Simulation summary

According to hybrid DFT (HSE06), a (010)-oriented surface of marcasite FeS2 (No. 58) (10.8 Å film) (remark: doubtful) has a theoretical energy gap of 1.38 eV.
According to hybrid DFT (HSE06), a (11-20)-oriented surface of Cd2S3Se2Zn3 (No. 160) (4.0 Å film) has a theoretical energy gap of 3.49 eV.
At the mBJ level, GeSe4Sn (No. 82) shows a theoretical energy gap of 1.93 eV.
At the hybrid DFT (HSE06) level, the lithium gallium aluminum oxide Li2GaAlO4 (No. 20) shows a theoretical energy gap of 5.56 eV.
At the HSE06@PBE level, the hafnium zirconium oxide HfZrO4 (No. 65) shows a theoretical energy gap of 5.59 eV.
According to HSE03, In2S2Se (No. 5) has a theoretical energy gap of 0.47 eV.
At the HSE06@PBE level, antifluorite Li2Se shows a theoretical energy gap of 3.79 eV.
According to r²SCAN+SOC, intermetallic AgCuIn4 (No. 67) has a theoretical energy gap of 0.00 eV.